ThS2 (#129), (201) surface
functional: r²SCAN+rVV10
E_vac − E_VBM: 6.11 eV

MgZnTi2O6 (#146)
functional: r²SCAN
K_0: 186 GPa

Ag2SiO3 (#19)
functional: HSE06
theoretical minimum direct band gap: 2.03 eV

SrLaGaSnO6 (P21)
functional: r²SCAN
shear modulus of elasticity: 82 GPa
Young's modulus E: 211 GPa

Cs4TeI2 (#65)
functional: r²SCAN
theoretical energy band gap: 1.82 eV

Zn3HfTi2N6 (P31m)
functional: r²SCANh
theoretical minimum direct band gap: 2.69 eV
theoretical band-gap energy (incl. SOC): 2.39 eV
mass density: 6.94 g/cm3
decomposition energy (negative if stable): 38 meV atom⁻¹

Bi4Sb2O9 (#39)
functional: r²SCAN+rVV10
magnetic moment: 0.00 μB per atom

BeGaNS (#29)
functional: DD-r²SCANH with spin-orbit coupling
lowest direct band-to-band transition energy minus band gap in DD-r2SCANH: 0.00 eV

ScZn3 (Pm-3m)
functional: r²SCAN
magnetic moment: 0.00 μB per atom

RbBiO3 (#221)
functional: G0W0@r²SCAN
reduction in band dispersion at E_F by G₀W₀ corrections to r²SCAN: -2 %
r2SCAN+G0W0 occupied QP bandwidth: 11.83 eV
Z(E_F) from r2SCAN-based G0W0: 0.51

Li2LuCu2Te4 (#12)
functional: r²SCAN+D4
mass density: 6.34 g/cm3
decomposition energy (negative if stable): 24 meV atom⁻¹
N(E_F): 0.29 per eV per atom

Li2MgGa4 (#194)
functional: r²SCAN
shear modulus of elasticity: 30 GPa
Young's modulus E: 76 GPa

CsSrSbO3 (#198)
functional: r²SCAN
V/N: 24.0 Å³ per atom

MgMnB4 (#55), no spin
functional: HSE06
ΔH_f: 0.01 eV atom⁻¹

Tl3AlF6 (R-3)
functional: r²SCAN
magnetic moment: 0.00 μB per atom

PdSiSe (#29)
functional: r²SCAN
shear modulus of elasticity: 61 GPa
Young's modulus E: 156 GPa

CuC2H6SeCl (#14)
functional: HSE06+D3
V/N: 11.7 Å³ per atom

Cs2CdSnTe4 (#70)
functional: HSE06
theoretical minimum direct band gap: 1.65 eV
theoretical band-gap energy (incl. SOC): 1.42 eV

BiIn2S4 (P4/nnc), (100) surface
functional: r²SCAN+rVV10
surface energy σ: 0.37 J m-2

KBeAs (P63/mmc)
functional: r²SCAN+rVV10
mass density: 3.05 g/cm3
decomposition energy (negative if stable): 15 meV atom⁻¹
E_coh per atom: 3.16 eV atom⁻¹

WB2S4 (#160), (0001) surface
functional: r²SCAN+rVV10
surface energy σ: 0.17 J m-2

DyCuZnGa2 (#107)
functional: PBEsol
V/N: 17.0 Å³ per atom

Cs2Au3Br (#164), (11-22) surface
functional: r²SCAN+rVV10
E_vac − E_F: 2.81 eV

SO2 (#41)
functional: HSE06+D3
theoretical minimum direct band gap: 5.03 eV
mass density: 1.96 g/cm3
decomposition energy (negative if stable): -21 meV atom⁻¹
experiment: SO2 (phase not stated): density = 1.9 g/cm³

InGaSe3 (#9)
functional: r²SCAN+rVV10
mass density: 5.19 g/cm3
decomposition energy (negative if stable): 15 meV atom⁻¹
E_coh per atom: 3.44 eV atom⁻¹

TaW12ReS28 (#6)
functional: HSE06+D3
ΔH_f: -0.90 eV atom⁻¹

Ac2Si2O7 (#62)
functional: HSE06
theoretical minimum direct band gap: 6.33 eV
theoretical band-gap energy (incl. SOC): 6.33 eV

Ti6MnFe14Si7 (#148)
functional: r²SCAN
ΔH_f: -0.46 eV atom⁻¹

Ca4SbBr5 (#65)
functional: r²SCAN+rVV10
ΔH_f: -2.01 eV atom⁻¹

CsRbIr2Ta2O12 (#44), temperature: 300
functional: r²SCAN
four-phonon contribution to the total scattering rate of heat-carrying phonons at 300 K (BTE, r2SCAN): 14.4 %
phonon mean free path at which the normalized cumulative κ_L reaches 0.5 (BTE with r2SCAN, T = 300 K): 6.3 nm

Sc17CO6N10 (#12)
functional: PBEsol
magnetic moment: 0.00 μB per atom

Sr2TiTaO6 (#225), (111) surface
functional: r²SCAN
surface energy σ: 1.56 J m-2